DFT results

r2SCAN meta-GGA predicts that LaZn11Ga (space group C2/m) has a permittivity at 633 nm (ε1) of -19 and a permittivity at 633 nm (ε2) of 46.